Computed values

* a free-standing (111) film of 6 cation layers cut from monoclinic (P21/c) HfO2, bare, doped with 2 N for O and 1 O vacancy per 49 Å² cell, dopants in the outermost cation layer: r2SCAN+rVV10 (remark: not checked against measurements) mean cation coordination number of N 4, mean nitrogen bond length ⟨d⟩ 2.125 angstrom, mean N Bader charge -1.70 e, d_min(N–N) 3.70 angstrom, smallest separation between nitrogen and a vacant oxygen site 2.29 angstrom, average change in host bond vectors far from the dopant sites 0.00 angstrom
* AlN, Ga_Al–C_N complex, in its lowest form at each charge: HSE06 (remark: not checked against measurements) change in charged-state formation energy at EF = VBM, q = +1, hydrostatic ΔV/V = -1.5% 127 meV, change in charged-state formation energy at EF = VBM, q = +1, hydrostatic ΔV/V = +1.5% -125 meV, formation energy at +2% (001) biaxial strain relative to the unstrained crystal, charge state +1, Fermi level at the valence band maximum -119 meV, formation energy at -1% strain under [100] uniaxial stress relative to the unstrained crystal, charge state +1, energetically most favourable orientation, Fermi level at the valence band maximum -28 meV, formation energy at +1% strain under [100] uniaxial stress relative to the unstrained crystal, charge state +1, energetically most favourable orientation, Fermi level at the valence band maximum -54 meV
* RuTi in Pm-3m, No. 221, Cd_Ti center: PBEsol on r2SCAN geometries (remark: not checked against measurements; may not be converged with the cell's size) heat of solution of cadmium (references: bulk Cd and bulk Ti) 1.95 eV
* gaseous YFCl2, name: dichlorofluoroyttrium: binary-encounter-Bethe (BEB) theory on G0W0 levels//ωB97X-D3(BJ) (remark: not checked against measurements) total electron ionization (EI) cross-section maximum 12.1 Å², energy of the electron-impact ionisation cross-section maximum 74 eV
* InGaZnO4 in a low-density amorphous state at 5.53 g/cm³, O atom (bonded to 2 In, 1 Ga and 1 Zn; 3.95 Å from the defect) at an O vacancy with one H 2.5 Å away (charge -1; as H on metal; the missing O was bonded to 4 In; the metals nearest to the vacant site are In at 1.9 Å, In at 2.0 Å, In at 2.5 Å, In at 2.7 Å and Ga at 3.6 Å): r²SCAN (remark: such values missed their lab check; a learned potential made the glass; metals trap two of the electrons, and in HSE06 such forms are almost never as stable as charge +1; includes a lasting rearrangement of the glass; the sign means little, as η is near 1) ¹⁷O quadrupolar coupling constant C_Q 2.47 MHz, quadrupolar asymmetry parameter ηQ 0.94
* B out-diffusion at the Ni/Si-terminated NiSi(010) surface, axes b < a < c, 1.7 B atoms/nm², from its most stable site up to 2.15 Å deep to that on the surface: BEEF-vdW + harmonic transition-state theory on rescaled rev-vdW-DF2 geometries and vibrations (remark: not checked against measurements; a host atom moved far off its site; metastable, as a structure with a displaced host atom lies over 1 eV lower) log₁₀[k(200 °C)/s⁻¹] 8.3, log₁₀[k(300 °C)/s⁻¹] 9.1, log₁₀[k(400 °C)/s⁻¹] 9.8
* cleavage of bromine from surface-bound SiBrI3, with SiI3 and Br both staying adsorbed, on Mo5Si3(110) terminated by silicon: r2SCAN+rVV10//rev-vdW-DF2 (remark: the same calculation in rev-vdW-DF2 missed its lab check) barrier height from the adsorbed reactant to the transition state 0.55 eV, transition-state energy referenced to the vapour-phase reactant -1.98 eV
* GaP (F-43m) with Sn replacing 1.56% of the Ga atoms (3.9×10²⁰ cm⁻³), periodic array of neutral dopants, at the undoped r2SCAN lattice, no spin-orbit coupling: TASK on r2SCAN geometries (remark: not checked against measurements; its carriers are neither clearly free nor bound) L-valley offset from the conduction band edge in the undoped material 0.232 eV, Γ-valley energy relative to the conduction band minimum in the undoped host 0.797 eV
* SiH3Cl(ads) → SiH3(ads) + Cl(ads) on TaSi2(10-12) (Si termination, Si precoverage 11.8 nm⁻²), 1.53 nm² cell: r2SCAN+rVV10//rev-vdW-DF2 (remark: the same calculation in rev-vdW-DF2 missed its lab check on clean surfaces' barriers) barrier height from the adsorbed reactant to the transition state 0.42 eV, reverse barrier referenced to the products adsorbed separately 1.73 eV, transition-state energy referenced to the vapour-phase reactant 0.00 eV
* hydroxylated hexagonal La2O3(0001), with 10.0 OH per nm², surface O atom (bonded to 2 La, and to Ti of the adsorbate; 0.1 Å below the adsorbate-free surface's top heavy atom) beside the adsorbed product of the step O-H* + Ti(NMe2)4 → O-Ti(NMe2)3* + HNMe2, coverage 0.83 per nm²: HSE06 ΔSCF on r2SCAN+rVV10 geometries (remark: its lab check passed, but had no case like this; one of several forms of this termination; the surface is metastable, as it has a lower form; the substrate's O line converged slowly; the product may have lower forms; a little less sure, as it converged slowly) O 1s binding energy shift relative to the substrate peak 0.83 eV
* inward transport of atomic fluorine at the PtSi (011) facet terminated by silicon, axes b < a < c, the most weakly bound atom of an adsorbed layer of 5.1 F atoms/nm² (4 per cell), with the others left on the surface, from its most stable site on the surface to that up to 2.37 Å deep: rev-vdW-DF2 + harmonic transition-state theory (remark: not checked against measurements; the saddle leads to a state with a displaced host atom) log₁₀[k(200 °C)/s⁻¹] -39.7, log₁₀[k(300 °C)/s⁻¹] -30.7, log₁₀[k(400 °C)/s⁻¹] -24.4
* antipolar orthorhombic (Pbca) ZrO2 with Sc on 6.25% of the cation sites and Mo on 3.12% of the cation sites, stress-free, one quasi-random Zr29Sc2MoO64 cell: LDA (remark: not checked against measurements) energy relative to the polar orthorhombic Pca2_1 phase -11.2 meV per formula unit